Calculated properties

intermetallic Rh2Ga9 (#7) by r2SCAN -> interband ε2 at 3 eV 23, interband ε2 at 5 eV 9.6
Zr5Ru4Ga (P4/mmm) by r2SCAN -> interband ε2 at 0.5 eV 78, interband ε2 at 0.75 eV 58, interband ε2 at 1 eV 39, interband ε2 at 1.25 eV 30, interband ε2 at 1.5 eV 31, interband ε2 at 2 eV 26
intermetallic ScCoNiIn (#216) by r2SCAN -> interband ε2 at 0.5 eV 19, interband ε2 at 0.75 eV 30, interband ε2 at 1 eV 34, interband ε2 at 1.25 eV 36, interband ε2 at 1.5 eV 20, interband ε2 at 2 eV 19
intermetallic YbMg2Cu9 (#194) by r2SCAN -> interband ε2 at 0.5 eV 182, interband ε2 at 0.75 eV 80, interband ε2 at 1 eV 40, interband ε2 at 1.25 eV 23, interband ε2 at 1.5 eV 13, interband ε2 at 2 eV 8.2
silver gold germanide Ag2Au3Ge (#65) by r2SCAN -> interband ε2 at 0.5 eV 62, interband ε2 at 0.75 eV 53, interband ε2 at 1 eV 37, interband ε2 at 1.25 eV 29, interband ε2 at 1.5 eV 23, interband ε2 at 2 eV 14
HfTi3Fe4 (P4/mmm) by r2SCAN -> interband ε2 at 0.5 eV 19, interband ε2 at 0.75 eV 21, interband ε2 at 1 eV 19, interband ε2 at 1.25 eV 18, interband ε2 at 1.5 eV 22, interband ε2 at 2 eV 36
cobalt platinum sulfide CoPtS4 (#10) by r2SCAN+rVV10 -> interband ε2 at 0.5 eV 13, interband ε2 at 0.75 eV 15, interband ε2 at 1 eV 24, interband ε2 at 1.25 eV 18, interband ε2 at 1.5 eV 15, interband ε2 at 2 eV 14
CaRhSi2 (Pnma) by r2SCAN -> interband ε2 at 3 eV 7.8, interband ε2 at 5 eV 7.1
Ta4Nb3 (R-3m) by r2SCAN -> interband ε2 at 3 eV 18, interband ε2 at 5 eV 20
intermetallic LaCrAl5 (#123) by r2SCAN -> interband ε2 at 3 eV 13, interband ε2 at 5 eV 7.8
YMgAg2 (Fm-3m) by r2SCAN -> interband ε2 at 0.5 eV 77, interband ε2 at 0.75 eV 37, interband ε2 at 1 eV 18, interband ε2 at 1.25 eV 11, interband ε2 at 1.5 eV 9.2, interband ε2 at 2 eV 4.7
ScHfCu2Ge2 (P3m1) by r2SCAN -> interband ε2 at 3 eV 15, interband ε2 at 5 eV 11
W4BeB3 (Pmm2) by r2SCAN -> interband ε2 at 0.5 eV 72, interband ε2 at 0.75 eV 41, interband ε2 at 1 eV 34, interband ε2 at 1.25 eV 27, interband ε2 at 1.5 eV 24, interband ε2 at 2 eV 18
intermetallic Ni2PtAl3 (#164) by r2SCAN -> interband ε2 at 0.5 eV 25, interband ε2 at 0.75 eV 8.3, interband ε2 at 1 eV 4.5, interband ε2 at 1.25 eV 5.2, interband ε2 at 1.5 eV 4.9, interband ε2 at 2 eV 6.3
Y3IrGa3Sn2 (P-62m) by r2SCAN -> interband ε2 at 3 eV 18, interband ε2 at 5 eV 7.9
CsK2Pt3P2 (R-3m) by r2SCAN+rVV10 -> interband ε2 at 0.5 eV 15, interband ε2 at 0.75 eV 25, interband ε2 at 1 eV 11, interband ε2 at 1.25 eV 8.9, interband ε2 at 1.5 eV 7.9, interband ε2 at 2 eV 7.2
intermetallic Hf2NiZn3 (#25) by r2SCAN -> interband ε2 at 0.5 eV 79, interband ε2 at 0.75 eV 36, interband ε2 at 1 eV 33, interband ε2 at 1.25 eV 25, interband ε2 at 1.5 eV 17, interband ε2 at 2 eV 15
Ca2InSbP (#11) by r2SCAN+rVV10 -> interband ε2 at 0.5 eV 16, interband ε2 at 0.75 eV 19, interband ε2 at 1 eV 19, interband ε2 at 1.25 eV 14, interband ε2 at 1.5 eV 11, interband ε2 at 2 eV 7.5
intermetallic MoCo2Zn (#225) by r2SCAN -> interband ε2 at 0.5 eV 31, interband ε2 at 0.75 eV 29, interband ε2 at 1 eV 21, interband ε2 at 1.25 eV 18, interband ε2 at 1.5 eV 30, interband ε2 at 2 eV 59
erbium platinum silicide ErPt2Si2 (#139) by r2SCAN -> interband ε2 at 0.5 eV 39, interband ε2 at 0.75 eV 40, interband ε2 at 1 eV 29, interband ε2 at 1.25 eV 22, interband ε2 at 1.5 eV 19, interband ε2 at 2 eV 12
Sr2In5Al3 (P-4m2) by r2SCAN -> interband ε2 at 3 eV 16, interband ε2 at 5 eV 3.7
intermetallic La2Pd2Sn (#127) by r2SCAN -> interband ε2 at 0.5 eV 81, interband ε2 at 0.75 eV 32, interband ε2 at 1 eV 30, interband ε2 at 1.25 eV 25, interband ε2 at 1.5 eV 20, interband ε2 at 2 eV 12
calcium palladium antimonide Ca2Pd6Sb (#12) by r2SCAN -> interband ε2 at 0.5 eV 64, interband ε2 at 0.75 eV 46, interband ε2 at 1 eV 33, interband ε2 at 1.25 eV 26, interband ε2 at 1.5 eV 22, interband ε2 at 2 eV 14
scandium iridium silicide ScIrSi2 (#62) by r2SCAN -> interband ε2 at 0.5 eV 21, interband ε2 at 0.75 eV 15, interband ε2 at 1 eV 17, interband ε2 at 1.25 eV 15, interband ε2 at 1.5 eV 13, interband ε2 at 2 eV 17